Computed values

TiWVC3 (space group P3m1, #156) ((10-10) in-plane biaxial strain of +0.5%) was studied in r²SCAN, where its density of states within about 0.2 eV of the Fermi energy equals 0.468 states/eV per atom, its strain energy equals 1.023 meV/atom and its mean biaxial stress (tension positive) equals 3.302 GPa.
Within TM, A15 Ta3Au (space group Pm-3n, #223) ((001) in-plane biaxial strain of -1%) is found to have a density of states within about 0.2 eV of the Fermi energy of 1.457 states/eV per atom, a strain energy of 5.267 meV/atom and a mean biaxial stress (tension positive) of -4.904 GPa.
Ta2Zr5 (space group I4/mmm, #139) was studied in LAK, where its density of states within about 0.2 eV of the Fermi energy equals 1.339 states/eV per atom.
HfPt2Ga (space group P63/mmc, #194) ((11-20) in-plane biaxial strain of +1.5%) was studied in HSE06, where its density of states within about 0.2 eV of the Fermi energy equals 0.301 states/eV per atom, its strain energy equals 7.608 meV/atom and its mean biaxial stress (tension positive) equals 4.561 GPa.
Within rSCAN, ZnNbF6 (space group P312, #149) (under 20 GPa) is found to have a density of states within about 0.2 eV of the Fermi energy of 1.149 states/eV per atom.
Within GGA-PBEsol, Pd2Cu3In3 (space group P-62m, #189) is found to have a density of states within about 0.2 eV of the Fermi energy of 0.217 states/eV per atom.
Within HSE06, full-Heusler MnFe2Si (sheared by +2.4% between the [110] and [001] axes) (remark: doubtful: the cells may be in different spin or electronic states, so their differences needn't come from the stated change) is found to have a density of states within about 0.2 eV of the Fermi energy of 0.371 states/eV per atom, a spin polarization near the Fermi level of -30.79 %, a largest on-site spin moment of 3.730 μB, a strain energy of -80.02 meV/atom and a shearing stress (τ) of -5.233 GPa.
Within HSE06+D3(BJ), Hf2TiSe3Te3 (space group P3m1, #156) (+4.5% uniaxial strain parallel to [11-20]) is found to have a density of states within about 0.2 eV of the Fermi energy of 0.155 states/eV per atom, a strain energy of 13.84 meV/atom and a uniaxial stress σ (positive in tension) of 3.999 GPa.
YTiCu2 (space group P4/mmm, #123) was studied in HSE06, where its density of states within about 0.2 eV of the Fermi energy equals 0.508 states/eV per atom, its spin polarization near the Fermi level equals -10.52 % and its largest on-site spin moment equals 1.100 μB.
In2TeSeH2 (space group P-6m2) was studied in TASK, where its density of states within about 0.2 eV of the Fermi energy equals 0.315 states/eV per atom.
Sn2S3Te (space group P3m1, #156) (using the Zr2S3Te cell parameters) was studied in r2SCAN+rVV10, where its density of states within about 0.2 eV of the Fermi energy equals 0.212 states/eV per atom.
CaCuMnGe2 (space group I-4m2) was studied in r²SCAN, where its density of states within about 0.2 eV of the Fermi energy equals 0.274 states/eV per atom, its spin polarization near the Fermi level equals 22.06 % and its largest on-site spin moment equals 3.814 μB.
Within GGA-PBEsol, Ag2SnGeAs2 (space group P1, #1) (using the Au2SnGeAs2 cell parameters) is found to have a density of states within about 0.2 eV of the Fermi energy of 0.176 states/eV per atom.
Within SOGGA, SnGe3 (space group R-3m, #166) is found to have a density of states within about 0.2 eV of the Fermi energy of 0.053 states/eV per atom.
BaSrGa2Ge2 (space group P4mm, #99) was studied in LDA, where its density of states within about 0.2 eV of the Fermi energy equals 0.419 states/eV per atom.
MgLa3N (space group Pm-3m, #221) (using the MgY3N cell parameters) was studied in TPSS, where its density of states within about 0.2 eV of the Fermi energy equals 0.758 states/eV per atom.